The (101) face of Ti$_{2}$Pt$_{2}$AlSb (#122) (Pt termination above TiSb, from the bulk band edges) was studied in DFT (r2SCAN), where its ionization energy equals 4.65 eV.
Within r²SCAN with HSE06 band edges, O vacancy in HfZrO4 (Cmmm) (site 4j at 0 0.19 0.5, in the growth that favours it most) (remark: further charges may be stable) is found to have a formation energy with Fermi level at valence band top (charge +2) of -5.71 eV, a formation energy with Fermi level at valence band top (charge +1) of -2.25 eV and a formation energy with Fermi level at valence band top (charge 0) of 1.84 eV.
Within r²SCAN+U+rVV10, vanadium tetrafluoride (VF$_{4}$) (#53) is found to have a formation energy of -2.97 eV per atom. As measured, VF4 (hexagonal) has a formation enthalpy of -1403.3 kJ/mol (298 K).
Within DD-RSH-CAM, a Sn atom occupying a S lattice site in 2H-tungsten disulfide (#194) is found to have a zero phonon line (electron capture at charge 0) of 0.90 eV, a relaxation energy (electron capture at charge 0) of 0.15 eV, a mean phonon energy (electron capture at charge 0) of 21 meV, a lower bound on the Huang Rhys factor (electron capture at charge 0) of 7.0, a classical barrier to nonradiative capture (electron capture at charge 0) of 0.95 eV and an emission peak if radiative (electron capture at charge 0) of 0.75 eV.
Within DFT (r2SCAN), the (101) surface of La3Ni2O6 (I4/mmm) (ending in NiO over O) is found to have a tensile surface stress averaged over directions of 1.6 N/m.
Within r²SCAN+rVV10 with HSE06 band edges, a Zr atom occupying an Y lattice site in YBiSe$_{3}$ (#11) is found to have a transition level above valence band (+1/0) of 1.76 eV and a transition level below conduction band (+1/0) of 0.16 eV.
Within DFT (r2SCAN), the (001) face of SrLa$_{2}$RhO$_{6}$ (#14) (O termination above 2 La, from the bulk band edges) is found to have an ionization energy of 2.94 eV.
The (11$\bar{1}$) face of C$_{8}$H$_{8}$Br$_{2}$CoN$_{2}$S$_{2}$ (#15) (H termination above H and C, from the bulk band edges) was studied in r²SCAN+rVV10, where its electron affinity equals 4.35 eV.
Within r²SCAN+rVV10 on a learned potential's paths, Sb vacancy diffusion in Sb$_{2}$Se$_{2}$S (#166) (ion charge: 3, path: the easiest) is found to have a migration barrier of 0.85 eV.
The (110) surface of CaAu3Ga (Pa-3) (ending in half a plane of Ca2Ga2 over Au) was studied in DFT (r2SCAN), where its surface energy equals 0.89 J/m².
The (010) face of LiLa$_{4}$CuO$_{8}$ (#65) (O termination above O and 2 La, from the bulk band edges) was studied in hybrid DFT (HSE06), where its ionization energy equals 5.79 eV.
Within DD-RSH-CAM, an Al atom occupying a Zr lattice site in scheelite-type zirconium germanate is found to have a transition level above valence band (+3/-1) of 2.15 eV and a transition level below conduction band (+3/-1) of 4.82 eV.
Within r²SCAN+U, the (100) face of AlTiW$_{2}$O$_{8}$ (#2) (4 O termination above AlTiW$_{2}$, from the bulk band edges) is found to have an electron affinity of 4.09 eV.
Within r²SCAN with HSE06 band edges, a La antisite on the Sc site in La$_{2}$ScAlO$_{6}$ (#14) (remark: further charges may be stable) is found to have a unpaired electrons (charge +1) of 1 and a unpaired electrons (charge 0) of 0.00.
Within r²SCAN+rVV10, Na$_{2}$S·5H$_{2}$O (#63) is found to have a theoretical layer band gap of 2.83 eV and a theoretical layer least direct gap of 2.85 eV.
A vacancy on the Se sublattice in ordered ZnSe$_{0.2}$S$_{0.8}$ (#119) was studied in r²SCAN with HSE06 band edges, where its emission width at 300 K (hole capture at charge +1) equals 0.58 eV.
Within r²SCAN+rVV10, HfSnO$_{3}$ (#148) is found to have an exfoliation energy of 15.0 meV/Å², an exfoliation energy of 38 meV/atom and a layer ionisation energy of 5.84 eV.
Within r²SCAN+rVV10 with HSE06 band edges, a vacancy on the Bi sublattice in Bi$_{2}$Se$_{2}$S (#160) (site 3a at 0 0 0.2) is found to have a transition level above valence band (+1/-3) of 0.51 eV and a transition level below conduction band (+1/-3) of 0.60 eV.
Within DFT (r2SCAN), the (101) surface of Ti4NbC4 (I4/m) (ending in Ti over C and Ti) is found to have a work function of 3.18 eV.
Within r²SCAN with HSE06 band edges, interstitial H in MgAl2S4 (Pnma) (in the growth that favours it most) is found to have a formation energy with Fermi level at valence band top (charge +1) of -0.31 eV, a formation energy with Fermi level at valence band top (charge 0) of 2.93 eV and a formation energy with Fermi level at valence band top (charge -1) of 4.37 eV.
The (001) face of CdBeS$_{2}$ (#122) (Cd (out of CdBe) termination above 2 S, from the bulk band edges) was studied in DFT (r2SCAN), where its electron affinity equals 2.68 eV.
A neutral K vacancy in KAlH4P4O14 (P-1) (K-rich) was studied in r²SCAN+rVV10, where its unrelaxed formation energy equals 6.73 eV and its change of net moment equals 1 μB.
Zr on Lu's site in scheelite-type LuVO4 (I41/a) was studied in hybrid DFT (HSE06) (remark: further charges may be stable), where its transition level above valence band (+1/0) equals 3.08 eV and its transition level below conduction band (+1/0) equals 1.09 eV.
The (101) surface of LaMgSi2 (I41/amd) (ending in La over Mg, La and Si) was studied in DFT (r2SCAN), where its outer atoms move out from slab middle (La) equals -0.23 Å.